r2SCAN gives trigonal BiB2O4F (P3_2) a maximum thickness-shear electromechanical coupling coefficient k² of 2.8 %, a maximum clamped-film piezoelectric constant e_31,f of 0.29 C/m2 and an energy-harvesting figure of merit FOM_max of 0.6 GPa. r2SCAN+rVV10 and r2SCAN predicts that hexagonal BaBr2 (P-62m) has a maximum thickness-shear electromechanical coupling coefficient k² of 13.7 %, a maximum clamped-film piezoelectric constant e_31,f of 0.62 C/m2 and an energy-harvesting figure of merit FOM_max of 4.5 GPa. r2SCAN+rVV10 and r2SCAN predicts that CsTmSiS4 (P212121) has a maximum thickness-shear electromechanical coupling coefficient k² of 0.0 %, a maximum clamped-film piezoelectric constant e_31,f of 0.04 C/m2 and an energy-harvesting figure of merit FOM_max of 0.02 GPa. r2SCAN gives monoclinic Sr4LaO(BO3)3 (Cm) a maximum thickness-shear electromechanical coupling coefficient k² of 4.8 %, a maximum clamped-film piezoelectric constant e_31,f of 0.55 C/m2 and an energy-harvesting figure of merit FOM_max of 3.2 GPa. r2SCAN+rVV10 and r2SCAN gives hexagonal NaBaBi (P-62m) a maximum thickness-shear electromechanical coupling coefficient k² of 0.5 %, a maximum clamped-film piezoelectric constant e_31,f of 0.14 C/m2 and an energy-harvesting figure of merit FOM_max of 0.14 GPa. r2SCAN+rVV10 and r2SCAN gives tetragonal TmAgTe2 a maximum thickness-shear electromechanical coupling coefficient k² of 1.9 %, a maximum clamped-film piezoelectric constant e_31,f of 0.54 C/m2 and an energy-harvesting figure of merit FOM_max of 2.0 GPa. r2SCAN+U and HSE06 predicts that MnTiO3-II has a maximum thickness-shear electromechanical coupling coefficient k² of 27.6 %, a maximum clamped-film piezoelectric constant e_31,f of 2.63 C/m2 and an energy-harvesting figure of merit FOM_max of 19.2 GPa. r2SCAN predicts that orthorhombic Ca2TaN3 (Cmc2_1) has a maximum thickness-shear electromechanical coupling coefficient k² of 28.2 %, a maximum clamped-film piezoelectric constant e_31,f of 1.91 C/m2 and an energy-harvesting figure of merit FOM_max of 25.2 GPa. r2SCAN+rVV10 and r2SCAN predicts that orthorhombic BaAg2GeSe4 (I222) has a maximum thickness-shear electromechanical coupling coefficient k² of 0.4 %, a maximum clamped-film piezoelectric constant e_31,f of 0.13 C/m2 and an energy-harvesting figure of merit FOM_max of 0.1 GPa. r2SCAN+rVV10 and r2SCAN predicts that rhombohedral ordered CdTe0.8S0.2 (R3m) has a maximum thickness-shear electromechanical coupling coefficient k² of 0.7 %, a maximum clamped-film piezoelectric constant e_31,f of 0.13 C/m2 and an energy-harvesting figure of merit FOM_max of 0.2 GPa. r2SCAN and HSE06 predicts that tetragonal Na5Gd4Si4O16F (I-4) has a maximum thickness-shear electromechanical coupling coefficient k² of 0.6 %, a maximum clamped-film piezoelectric constant e_31,f of 0.30 C/m2 and an energy-harvesting figure of merit FOM_max of 0.74 GPa. r2SCAN gives tetragonal ordered Mg0.5Zn0.5O (I-42d) a maximum thickness-shear electromechanical coupling coefficient k² of 11.9 %, a maximum clamped-film piezoelectric constant e_31,f of 0.79 C/m2 and an energy-harvesting figure of merit FOM_max of 10.2 GPa. r2SCAN predicts that CaPdSeO6 (P312) has a maximum thickness-shear electromechanical coupling coefficient k² of 0.9 %, a maximum clamped-film piezoelectric constant e_31,f of 0.40 C/m2 and an energy-harvesting figure of merit FOM_max of 1.5 GPa. r2SCAN gives triclinic Sr2MoO5 (P1) a maximum thickness-shear electromechanical coupling coefficient k² of 1.6 %, a maximum clamped-film piezoelectric constant e_31,f of 0.20 C/m2 and an energy-harvesting figure of merit FOM_max of 0.48 GPa. r2SCAN+rVV10 and r2SCAN predicts that CdSb2 (I4122) has a maximum thickness-shear electromechanical coupling coefficient k² of 0.2 %, a maximum clamped-film piezoelectric constant e_31,f of 0.19 C/m2 and an energy-harvesting figure of merit FOM_max of 0.1 GPa. r2SCAN predicts that stannite CuZn2GaSe4 (I-42m) has a maximum thickness-shear electromechanical coupling coefficient k² of 0.0 %, a maximum clamped-film piezoelectric constant e_31,f of 0.01 C/m2 and an energy-harvesting figure of merit FOM_max of 0 GPa.